crystal; system; theory; remark; core-level Bi 4f7/2 binding-energy shift (relative to Bi bonded to 3 C in gaseous BiMe3) [eV]
gaseous bismuth trichloride (BiCl3); Bi atom (bonded to 3 Cl), single molecule in vacuum; all-electron r²SCAN ΔSCF on r²SCAN+rVV10 geometries; its lab check passed, but lacked some of these elements; 3.29